Compound	Space group	Theory	Result
BeK₃RbSb₂	R3m, no. 160	GGA-PBEsol	average volume per atom 40.3 A^3/atom
RbAuO2	Cmcm	DD-RSH-CAM	calculated band gap E_g 5.66 eV